First-principles data

We ran r2SCAN+rVV10 on Nb₃AsTe₃ (space group P6₃/m) and found that its atomic volume is 24.0 Å³ per atom.
When RbB₃O₅ (space group P2₁2₁2₁) is calculated with r2SCAN meta-GGA, the ε∞ (r2SCAN) is 2.37.
When Y₂Mo₃Sn₄ (space group Immm) is calculated with r2SCAN meta-GGA, the atomic volume is 22.9 Å³ per atom.
We ran optB86b-vdW on InOCl (space group Pmmn) and found that its calculated density is 4.66 g/cm³ and its energy relative to the most stable decomposition products is -4 meV atom⁻¹. In the lab, it shows a density of 4.64 g/cm³.